Computed values

Formula; Symmetry; System; Theory; Remark; Result
BeCdGe2P4; I-4; Ge on Be's site; r2SCAN with HSE06 band edges; further charges may be stable; "zero-phonon line for hole capture in charge state +1 0.95 eV; reorganisation energy λ for hole capture by a centre of charge +1 0.28 eV; average phonon energy for hole capture in charge state +1 33 meV; lower bound on the HR factor for hole capture at charge +1 8.3; classical barrier height Eb for nonradiative h⁺ capture at q = +1 0.41 eV; PL peak position for radiative hole capture by the +1 charge state 0.68 eV"
Cd3HgSe4; Pmn21, No. 31; Se_Hg; r2SCAN+rVV10 with HSE06 band edges; -; "zero-phonon line (ZPL) for electron capture at q = +1 0.83 eV; Franck–Condon relaxation energy on electron trapping by the +1 charge state 0.61 eV; average phonon energy for electron capture in charge state +1 16 meV; lower bound to the Huang-Rhys S factor for electron capture at a centre in charge state +1 37.9; classical energy barrier to non-radiative electron capture by the defect in charge state +1 0.02 eV"